1. LiO4SiTm [Pnma]: HSE06 hybrid DFT (remark: 4f levels left out) calculated band gap 6.7 eV
2. Ge2MoSc2 [P4/mbm], without spin polarization: r2SCAN meta-GGA formation energy -0.7 eV per atom
3. Cd3Ho2Pt2 [Cmmm]: r2SCAN meta-GGA density 11.34 g/cm³, energy above competing phases 40 meV/atom, states at Fermi level 0.42 per eV per atom
4. GeS5Sc5 (010) surface [C2/m]: r2SCAN+rVV10 surface energy 0.8 J/m²
5. BeCs2O2 [P21/c]: r2SCAN+rVV10 bulk modulus 25 GPa
6. Cd2Se3Zn [Imm2]: r2SCAN meta-GGA density 5.48 g/cm³, energy above competing phases 9 meV/atom, cohesive energy 2.65 eV/atom
7. CGaZr3 [Cmcm]: r2SCAN meta-GGA volume 18 Å³ per atom
8. CaGe3O13Y4 [P63]: r2SCAN meta-GGA calculated band gap 4.4 eV